{"compound": "SiClCH₃/CoSi₂(111) (Si-terminated)", "method": "rev-vdW-DF2", "nearest-neighbour Si_ads–Co_surf distance [Å]": 2.25, "shortest Si_ads–Si_surf distance [Å]": 2.39, "carbon–hydrogen bond length in the adsorbate [Å]": 1.10, "carbon–silicon bond length in the adsorbate [Å]": 1.88, "silicon–chlorine bond length in the adsorbate [Å]": 2.10}